Computed values

Calculations on Fe3GeS4O (#187) (+2.4% biaxial strain parallel to (0001)) with DFT-PBE yield a volume of 17.7 Å³ per atom.